Simulation summary

When the reaction O-H* + Ru(PhEt)(Et-chd) → O-Ru(PhEt)(Et-chd·H)* (Ru(PhEt)(Et-chd) = (1-ethyl-1,4-cyclohexadiene)(ethylbenzene)ruthenium) on OH-terminated amorphous SiO2 (4.1 OH nm⁻²) (1.45 nm² cell, gas at 10 Pa) is calculated with transition-state theory on optB88-vdW//r2SCAN+rVV10 (remark: r2SCAN+rVV10 missed its lab check on sticking probabilities; a higher saddle may lie on the way; a lower path may exist; an approximate top, which may be no true saddle; one patch of a glass that a learned potential made; the adsorbed and transition states count from slightly different forms of the surface; the slab has a lower form), the Arrhenius activation energy at 250 °C, relative to the adsorbed state is 0.39 eV, the log10 of the surface reaction rate constant relative to the adsorbed state, k in s⁻¹, T = 250 °C is 8.9 and the log10(forward TOF / s⁻¹) at 250 °C, without the back reaction is 4.1.
We ran transition-state theory on HSE06-D3(BJ)//r2SCAN+rVV10 on the reaction MoO2(acac)* + H2 → MoHO2* + Hacac on β-Si3N4(0001) with 6.0 OH and 6.0 NH per nm², carrying the product of O-H* + MoO2(acac)2 → O-MoO2(acac)* + Hacac (1.50 nm² cell, gas at 10 Pa) (remark: not checked against measurements; the slab has a lower form) and found that its Arrhenius activation energy at 250 °C, relative to the adsorbed state is 1.20 eV, its log10 of the surface reaction rate constant relative to the adsorbed state, k in s⁻¹, T = 250 °C is -1.9, its common logarithm of the rate coefficient for the reverse process (per second) at 250 °C is 9.8, its Arrhenius desorption energy E_des of the gaseous product, T = 250 °C is 0.73 eV, its common logarithm of k_des in s⁻¹ for the volatile product at 250 °C is 11.2 and its base-10 logarithm of the reactive sticking coefficient, 250 °C is -14.4.
We ran transition-state theory on r2SCAN+rVV10 on the reaction NH3 → NH2* + H* on pristine Ru(0001) (1.01 nm² cell, gas at 10 Pa) (remark: this method missed its lab check on sticking probabilities) and found that its Arrhenius activation energy at 250 °C, relative to the adsorbed state is 1.07 eV, its log10 of the forward prefactor in s⁻¹ at 250 °C, with the adsorbed state as the initial state is 12.2, its log10 of the surface reaction rate constant relative to the adsorbed state, k in s⁻¹, T = 250 °C is 1.9, its common logarithm of the rate coefficient for the reverse process (per second) at 250 °C is -0.3 and its base-10 logarithm of the reactive sticking coefficient, 250 °C is -2.3.
We ran transition-state theory on rev-vdW-DF2//r2SCAN+rVV10 on the reaction TiCl4 → TiCl3* + Cl* at a full inhibitor layer of bis(dimethylamino)dimethylsilane (bound by SiMe2(NMe2)2 → SiC4H12N* + C2H6N*; 1.1 per nm²), less one molecule per cell, on bare TiN(100) (1.78 nm² cell, gas at 10 Pa) (remark: not checked against measurements; its electronic state is in doubt; with estimated vibrations) and found that its Arrhenius activation energy at 250 °C, relative to the adsorbed state is 1.23 eV, its log10 of the surface reaction rate constant relative to the adsorbed state, k in s⁻¹, T = 250 °C is 1.2, its common logarithm of the rate coefficient for the reverse process (per second) at 250 °C is 10.4 and its log10(forward TOF / s⁻¹) at 250 °C, without the back reaction is 1.2.
We ran transition-state theory on r2SCAN+rVV10 on the reaction [C4H9S]* + MoO2Cl2 → Cl* + [C4H9S]MoO2Cl at a full inhibitor layer of butanethiol (bound by BuSH + OH* → C4H9S* + H2O; 3.3 per nm²), less one molecule per cell, on amorphous HfO2 with 6.7 OH per nm² (1.19 nm² cell, gas at 10 Pa) (remark: not checked against measurements; from a constrained structure, not a true saddle; one patch of a glass that a learned potential made; the constraint may raise the top; with estimated vibrations) and found that its Arrhenius activation energy at 400 °C, relative to the adsorbed state is 0.36 eV, its log10 of the forward prefactor in s⁻¹ at 400 °C, with the adsorbed state as the initial state is 13.2, its log10 of the surface reaction rate constant relative to the adsorbed state, k in s⁻¹, T = 400 °C is 10.5, its common logarithm of the rate coefficient for the reverse process (per second) at 400 °C is 12.1 and its base-10 logarithm of the reactive sticking coefficient, 400 °C is -0.1.
We ran transition-state theory on ωB97M-V//r2SCAN+rVV10 on the reaction OH* + PhSH → SPh* + H2O (PhSH = benzenethiol) on OH-terminated amorphous Al2O3 (7.2 OH nm⁻²) (1.11 nm² cell, gas at 10 Pa) (remark: r2SCAN+rVV10 missed its lab check on sticking probabilities; a lower path may exist; one patch of a glass that a learned potential made; the slab has a lower form) and found that its Arrhenius activation energy at 250 °C, relative to the adsorbed state is 0.86 eV, its log10 of the surface reaction rate constant relative to the adsorbed state, k in s⁻¹, T = 250 °C is 2.9, its common logarithm of the rate coefficient for the reverse process (per second) at 250 °C is 10.5 and its base-10 logarithm of the reactive sticking coefficient, 250 °C is -4.9.
We ran transition-state theory on r2SCAN+rVV10 on the reaction Ru(EtCp)2 → C14H17Ru* + H* (by C-H scission; Ru(EtCp)2 = bis(ethylcyclopentadienyl)ruthenium) at a full inhibitor layer of butanal (bound by butanal → C4H7O* + ½ H2; 4.0 per nm²), less one molecule per cell, on pristine W(110) (1.48 nm² cell, gas at 10 Pa) (remark: not checked against measurements; with estimated vibrations) and found that its Arrhenius activation energy at 250 °C, relative to the adsorbed state is 0.30 eV, its log10 of the forward prefactor in s⁻¹ at 250 °C, with the adsorbed state as the initial state is 12.6, its log10 of the surface reaction rate constant relative to the adsorbed state, k in s⁻¹, T = 250 °C is 9.7, its common logarithm of the rate coefficient for the reverse process (per second) at 250 °C is 5.2 and its base-10 logarithm of the reactive sticking coefficient, 250 °C is -0.4.
When the reaction [C4H9S]* + Hf(NMe2)4 → NMe2* + [C4H9S]Hf(NMe2)3 (Hf(NMe2)4 = tetrakis(dimethylamido)hafnium) at a full inhibitor layer of butanethiol (bound by BuSH → C4H9S* + ½ H2; 6.1 per nm²) on pristine Cu(111) (1.48 nm² cell, gas at 10 Pa) is calculated with transition-state theory on rev-vdW-DF2//r2SCAN+rVV10 (remark: not checked against measurements; a surface atom is drawn up, over an unknown barrier; an inhibitor lifts off the surface, over an unknown barrier; from a constrained structure, not a true saddle; includes a rearrangement of the surface; the top may be a constrained point on the way into the layer; with estimated vibrations), the Arrhenius activation energy at 250 °C, relative to the adsorbed state is 2.98 eV, the log10 of the surface reaction rate constant relative to the adsorbed state, k in s⁻¹, T = 250 °C is -18.8 and the base-10 logarithm of the reactive sticking coefficient, 250 °C is -34.7.